Calculated properties

bare W(110), reaction Hf(NMe2)4 → C8H23HfN4* + H* (by C-H scission; Hf(NMe2)4 = tetrakis(dimethylamido)hafnium) at a full inhibitor layer of 3-hexyne (bound by hexyne → C6H9* + ½ H2; 3.4 per nm²), 1.48 nm² cell | r2SCAN+rVV10 (remark: an unconfirmed saddle) | reacting C–H bond distance at the saddle point: 1.83 angstrom | reacting H–W bond distance at the saddle point: 1.94 angstrom | reacting C–W bond distance at the saddle point: 3.63 angstrom
bare Ru(0001) slab, reaction RuCpEt(CO)2 → C9H9O2Ru* + H* (by C-H scission; RuCpEt(CO)2 = dicarbonyl(cyclopentadienyl)(ethyl)ruthenium) at a full inhibitor layer of acetic acid (bound by AcOH → C2H3O2* + ½ H2; 7.6 per nm²), less one molecule per cell,, 1.57 nm² cell | r2SCAN+rVV10 | reacting C–H bond distance at the saddle point: 1.96 angstrom | reacting H–Ru bond distance at the saddle point: 1.79 angstrom | reacting C–Ru bond distance at the saddle point: 2.97 angstrom